DFT results

transition-state theory on rev-vdW-DF2//r²SCAN+rVV10 predicts that the reaction MoCl5 → MoCl4* + Cl* at a full inhibitor layer of (dimethylamino)trimethylsilane (bound by SiMe3(NMe2) → SiC3H9* + C2H6N*; 1.3 per nm²) on clean C54-TiSi2(001) surface (A = 1.57 nm², P = 10 Pa) (remark: not checked against measurements; from a constrained structure, not a true saddle; the slab has a lower form; with estimated vibrations) has an Arrhenius activation energy referenced to the adsorbed state at 400 °C of 1.48 eV, a log10 k_fwd (k_fwd in s⁻¹, adsorbed reactant) at 400 °C of 2.1 and a log10 of the forward rate per site in s⁻¹ at 400 °C, ignoring the reverse reaction of 2.1.
rev-vdW-DF2 on r²SCAN+rVV10 geometries gives the reaction Si-H + HF → Si-F + H2 of one molecule with one Si-H bond in a-Si:H with 10 at.% H (H12Si108 model) (at one representative 1.5 Å bond, attacked Si with bond lengths Si–H 1.50 Å and Si–Si 2.30, 2.30 and 2.36 Å, leaving H bonded to 1 Si) (remark: not checked against measurements; a learned potential made the glass; some cells of the glass have a lower form) an energy of the pre-reaction complex relative to the gas-phase molecule and the bare glass of -0.40 eV.